According to HSE06, the point defect Ag(Sb)^{×} (site 2 of 2) in AgSbTe2 (silver antimony telluride) [No. 164] (36-atom host supercell) has a density of states within about 0.4 eV of the Fermi level of 0.352 states/eV per atom. According to r2SCAN, RhCo3Pt [R3m] has a formation energy of 0.02 eV per atom.